Computed values

Pb-doped Si (Fd-3m, 3.12 at.% substitutional Pb, 1.5×10²¹ cm⁻³) (periodically repeated neutral impurity with -43m point symmetry, at the pure host's r2SCAN lattice constants) was studied in r2SCAN (remark: not checked against measurements), where its mean Pb nearest-neighbour bond length equals 2.570 Å, its distance of Pb from the ideal lattice position equals 0.00 Å and its mean bond distance between the atom to be replaced and its first neighbours in the perfect host crystal equals 2.357 Å.
Within r2SCAN, SiGe (F-43m) with Pb on 6.25% of the Si sites (1.5×10²¹ cm⁻³) (ordered alloy, periodic array of neutral dopants, at the undoped r2SCAN lattice, site symmetry -43m) (remark: not checked against measurements) is found to have a mean Pb nearest-neighbour bond length of 2.617 Å, a distance of Pb from the ideal lattice position of 0.00 Å and a mean bond distance between the atom to be replaced and its first neighbours in the perfect host crystal of 2.402 Å.
Within r2SCAN, heavily doped Si (Fd-3m) with Pb substituting for 1.56% of the host atoms (7.7×10²⁰ cm⁻³) (neutral dopants in a periodic supercell, lattice constants fixed at the undoped r2SCAN values, -43m site symmetry) (remark: not checked against measurements) is found to have a mean Pb nearest-neighbour bond length of 2.568 Å, a distance of Pb from the ideal lattice position of 0.00 Å and a mean bond distance between the atom to be replaced and its first neighbours in the perfect host crystal of 2.357 Å.